Calculated properties

compound, space group, system, theory, lattice thermal conductivity (a) [W/(m K)], lattice thermal conductivity (b) [W/(m K)], lattice thermal conductivity (c) [W/(m K)]
Ba₂O₆RuSr, #87, at T = 300 K, r2SCAN, 1.2, 1.2, 1.2